Calculated properties

Sc$_{2}$Si (P6$_{3}$/mmc) | DFT-PBEsol | ρ × λ parallel to the c axis: 5.608 10⁻¹⁶ Ω m²
NbAlC (P4/nmm) | DFT-r2SCAN | ρ × λ parallel to the c axis: 13.72 10⁻¹⁶ Ω m²